DFT results

formula, space group, system, functional, isotropic surface stress f (tensile positive) [N/m]
ZrFe2Zn20 (100) surface, Fd-3m, "top layer half a plane of Fe2Zn2, then Zn", r²SCAN, 1.0